First-principles data

Crystal & System & Functional & Remark & Mean harmonic wavenumber weighted by IR intensity [cm⁻¹] & Harmonic band position after H → D exchange [cm⁻¹] \\
\hline
α-cristobalite SiO$_{2}$(101) slab bearing 4.9 single silanols (≡Si-OH) per square nanometer of surface & band of the rock of CH3 bonded to Si (mixed with the antisymmetric Si-C stretch of CH3 bonded to Si; the 2nd highest in wavenumber of 3 such; 2 modes per cell) at the reacting site before the step O-SiMe3* + WF6 → O-WF5* + SiMe3F (earlier: SiMe3(NMe2) binds at O-H and loses NMe2 as HNMe2), 1.6 nm² cell & r2SCAN+rVV10 & such values missed their lab check in r2SCAN+rVV10 & 763 & 621 \\